Computed values

Q: What does r2SCAN give for the (100) surface of Ga(SH)S (space group Pna21)?
A: The γ_surf is 0.27 J m-2.

Q: What does r2SCAN give for OsMn (space group P-6m2)?
A: The energy lowering from the most stable collinear to a non-collinear spin structure is 0.0 meV per magnetic atom, the frozen-geometry noncollinear (NCL) energy gain is 0.0 meV per magnetic atom, the noncoplanar stabilization energy relative to the most stable coplanar or collinear spin configuration is 0.0 meV per magnetic atom, the stabilization energy of the most stable spin configuration found, collinear or not, relative to the trial's own configuration is 0.0 meV per magnetic atom, the net magnetisation per magnetic atom with non-collinear spins allowed is 0.00 μB and the net magnetization after relaxing the spin orientations is 0.00 T.

Task: estimate the r2SCAN result for ScFeGe2 (space group Pbam).
Answer: volume per atom 15.7 Å³/atom

Task: estimate the HSE06 result for Ruddlesden–Popper Sn2Ba3O7.
Answer: computed E_g^dir 3.87 eV

Q: What does r2SCAN give for Cu2Mg2Ca (space group C2/m)?
A: The volumetric mass density is 3.37 g cm⁻³, the energy above the convex hull of competing phases is 50 meV/atom, the cohesive energy is 2.74 eV/atom and the electronic DOS g(E_F) is 0.43 per eV per atom.

Measurements on TaB (Cmcm) find a work function of 2.89 eV.
Task: estimate the PBEsol result for the (041) CrB-type TaB surface.
Answer: electron work function 4.65 eV

Q: What does r2SCAN give for AlNiNb (space group Imma)?
A: The volume per atom is 14.0 Å³/atom.

Q: What does r2SCAN give for Bi2ZrCs2 (space group Ibam)?
A: The volume per atom is 50.1 Å³/atom.

Q: What does r2SCAN, for one domain at 0 K give for wurtzite LiBr?
A: The absolute value of the piezoelectric charge constant d_33 along the c axis is 16.3 pC/N.

Q: What does r2SCAN give for AlCdSbTe (space group R3m)?
A: The bulk modulus K is 39 GPa.

Q: What does derived from G0W0 from HSE06 give for V3AlO9 (space group C2/c)?
A: The ΔE_g (G₀W₀ − HSE06) is 1.03 eV.

Task: estimate the diffusion Monte Carlo on cohesion (with LDA's fixed nodes, against r2SCAN+rVV10) result for B1 BaTe.
Answer: cohesive energy correction ΔE_coh from diffusion quantum Monte Carlo -0.18 eV/atom